| crystal | space group | theory | result |
|---|---|---|---|
| Sc3Zr2NbN6 | C2/m | r2SCAN meta-GGA | Sc–N nearest-neighbor distance 2.24 Å; Nb–N nearest-neighbor distance 2.25 Å; Zr–N nearest-neighbor distance 2.25 Å |
| tetragonal Cu2MnSiSe4 | I-42m, tetragonal | r2SCAN meta-GGA | Si–Se nearest-neighbor distance 2.30 Å; Cu–Se nearest-neighbor distance 2.41 Å; Mn–Se nearest-neighbor distance 2.55 Å |
| RbGa(NH2)4 | P4/n | r2SCAN+rVV10 | N–H nearest-neighbor distance 1.02 Å; Ga–N nearest-neighbor distance 1.92 Å; Rb–N nearest-neighbor distance 3.16 Å |
| orthorhombic Sc3PS2 | Immm, orthorhombic | r2SCAN meta-GGA | Sc–P nearest-neighbor distance 2.58 Å; Sc–S nearest-neighbor distance 2.62 Å |
| Sr3Ag3Ga | C2/m | r2SCAN meta-GGA | Ag–Ga nearest-neighbor distance 2.64 Å; Ag–Ag nearest-neighbor distance 2.84 Å; Sr–Ag nearest-neighbor distance 3.27 Å |
| monoclinic Np2BrF6 | C2/m, monoclinic | r2SCAN+U | Np–F nearest-neighbor distance 2.25 Å; Np–Br nearest-neighbor distance 2.85 Å |
| orthorhombic Y2PtAgGa4 | Amm2, orthorhombic | r2SCAN meta-GGA | Ga–Ga nearest-neighbor distance 2.55 Å; Pt–Ga nearest-neighbor distance 2.66 Å; Ag–Ga nearest-neighbor distance 2.69 Å; Y–Pt nearest-neighbor distance 2.96 Å; Y–Ag nearest-neighbor distance 2.98 Å |
| Pt2Mo-type VNi2 | Immm | r2SCAN meta-GGA | Ni–Ni nearest-neighbor distance 2.49 Å; V–Ni nearest-neighbor distance 2.50 Å |